Computed values

Q: What does MACE-MPA-0 (machine-learned potential) give for RuCo3Si8 (Cmmm, No. 65)?
A: The lowest zone-center optical phonon frequency (negative if imaginary) is 61.63 cm⁻¹.

Task: estimate the rigid-ion Morse (force field) result for Ba2ZrTiO6 (P4mm, No. 99) (input geometry with Cm symmetry).
Answer: E − E(P4mm) 0.00 meV/atom

Task: estimate the LDA result for NaAgCl2 (P-3m1, No. 164) (biaxially strained by -0.75% in the (0001) plane).
Answer: electron effective mass 0.37 m_0

Task: estimate the GGA-PBEsol result for MgGaCH (P4/mmm, No. 123).
Answer: bulk modulus B0 113 GPa